an O vacancy with added 2 F near the interface of amorphous Al2O3 on amorphous InGaZnO4, 0.2 Å into the amorphous InGaZnO4 from interface 1
functional: HSE06
remark: one site in one model; a metastable level; involves a charge at which the stack's own anions bond to each other; this method missed its lab check
trap energy ET − EV for the +2/+1 transition, with respect to the a-InGaZnO4 valence band: 1.68 eV

C_O with added F near the a-SiO2/a-InGaZnO4 interface, d_int = 1.7 Å (in a-InGaZnO4, from interface #1)
functional: HISS
remark: one site in one model; the glass itself may hold the carrier; the passivant doesn't stay bonded at the defect; includes a wider rearrangement of the stack; an unsure charge correction; the same calculation in HSE06 missed its lab check
trap energy ET − EV for the +5/+3 transition, with respect to the a-InGaZnO4 valence band: 3.18 eV
trap energy ET − EV for the +3/-1 transition, with respect to the a-InGaZnO4 valence band: 3.53 eV